[rev-vdW-DF2] interstitial H atom beneath the Ru(101̄0) surface, 1.4 H atoms/nm², lowest-energy site 2.15–4.3 Å below the surface: largest displacement of a host atom = 0.06 Å, strain energy of the host lattice = 0.10 eV
[rev-vdW-DF2] TS for N penetration into the Ni/Si-terminated NiSi(111) surface, axes b < a < c, the most weakly bound atom of an adsorbed layer of 5.2 N atoms/nm² (4 per cell), with the others left on the surface, between its most stable site up to 2.15 Å deep and that 2.15 to 4.3 Å deep (remark: the layer reconstructs the surface, and other reconstructions may be lower): largest displacement of a host atom (in the cell, from all its N atoms together) = 1.62 Å, strain energy of the host lattice (in the cell, from all its N atoms together) = 3.43 eV